PET-OMat-S (machine-learned potential) predicts that Mg6SiSnGe (Imm2) (+2.4% biaxial strain in the (010) plane, other dimensions held) has an energy difference ΔE with respect to the unstrained lattice of 8.473 meV per atom and an average of the two in-plane principal stresses (tension taken as positive) of 2.421 GPa. SevenNet-0 (machine-learned potential) gives Mg3ZnO4 (R-3m) (+0.5% uniaxial strain along [0001]) an energy difference ΔE with respect to the unstrained lattice of 0.190 meV per atom and a stress along the uniaxial loading direction (positive for tension) of 1.224 GPa. SevenNet-l3i5 (machine-learned potential) predicts that SnSi5C6 (P3m1) (+3% uniaxial strain along [11-20], other dimensions held) has an energy difference ΔE with respect to the unstrained lattice of 11.78 meV per atom and a stress along the uniaxial loading direction (positive for tension) of 10.85 GPa. r2SCAN meta-GGA predicts that B20 CoSi (P213) (-2% biaxial strain in the (001) plane) has an energy difference ΔE with respect to the unstrained lattice of 12.90 meV per atom and an average of the two in-plane principal stresses (tension taken as positive) of -9.922 GPa. r2SCAN meta-GGA predicts that berlinite (AlPO4) (P3121) (-2.4% biaxial strain in the (11-20) plane) has an energy difference ΔE with respect to the unstrained lattice of 5.043 meV per atom and an average of the two in-plane principal stresses (tension taken as positive) of -2.225 GPa. DFT (PBE) predicts that trigonal In5GaN6 (P3m1, No. 156) (under uniaxial strain of +1% in the [0001] direction) has an energy difference ΔE with respect to the unstrained lattice of 0.855 meV per atom and a stress along the uniaxial loading direction (positive for tension) of 1.912 GPa. GFN1-xTB (tight binding) gives In4P3N (P-43m) (-1.6% biaxial strain in the (001) plane) an energy difference ΔE with respect to the unstrained lattice of 3.161 meV per atom and an average of the two in-plane principal stresses (tension taken as positive) of -1.317 GPa. r2SCAN meta-GGA gives C-type La2O3 (+1.6% isotropic strain within the (111) plane) an energy difference ΔE with respect to the unstrained lattice of 5.438 meV per atom and an average of the two in-plane principal stresses (tension taken as positive) of 2.902 GPa. PET-OMAD-S (machine-learned potential) gives TiMoSeS (P3m1) (-0.75% uniaxial strain along [11-20]) an energy difference ΔE with respect to the unstrained lattice of 0.490 meV per atom and a stress along the uniaxial loading direction (positive for tension) of -1.405 GPa. RPBE gives Zn2SeTe (R3m) (+1% uniaxial strain along [0001]) an energy difference ΔE with respect to the unstrained lattice of 0.665 meV per atom and a stress along the uniaxial loading direction (positive for tension) of 0.709 GPa. DFT-LDA gives a freestanding sheet of MoTe2 (in-plane uniaxial ε = +4.5%, ⊥ shortest lattice translation, other dimensions kept constant) an energy difference ΔE with respect to the unstrained lattice of 18.91 meV per atom and a uniaxial membrane stress (negative in compression) of 3.688 N/m. SevenNet-0 (machine-learned potential) gives cubic Mg4SnSiO8 (F-43m, No. 216) (-1.6% isotropic strain within the (001) plane) an energy difference ΔE with respect to the unstrained lattice of 3.889 meV per atom and an average of the two in-plane principal stresses (tension taken as positive) of -3.734 GPa.